{"formula": "TiWAl", "sg": "P-6m2", "case": "at 2.5 GPa", "xc": "EAM (force field)", "atomic volume [A^3/atom]": 17.5}
{"formula": "PbCdI4", "sg": "P4/mmm, tetragonal", "xc": "LDA", "theoretical Eg [eV]": 0.00}